one P atom on free-standing monolayer h-BN with a four-atom hole (one N and its three neighbours), where it lands | r²SCAN+rVV10 (remark: bonds of the sheet break open) | size of the largest atomic moment that opposes the main one (in its PAW sphere): 0.53 μB | size of the largest atomic moment (in its PAW sphere): 0.56 μB
one O2 molecule on free-standing monolayer 1H-MoS2 with a vacancy of one Mo and three of its S neighbours (cut from the upper face), dissociative adsorption, chemisorbed | RPBE-D3(0) on r²SCAN+rVV10 geometries (remark: the defect has reconstructed, with an atom moved to another site; one such state, which may not be the lowest) | size of the largest atomic moment that opposes the main one (in its PAW sphere): 0.20 μB | size of the largest atomic moment (in its PAW sphere): 0.24 μB